Calculated properties

AlNi2W (P63/mmc, #194) by r2SCAN → density of states within about 0.2 eV of the Fermi level 0.686 states/eV per atom
LaReSi2 (Cmcm), on the lattice of LaMnSi2 by LDA → density of states within about 0.2 eV of the Fermi level 0.593 states/eV per atom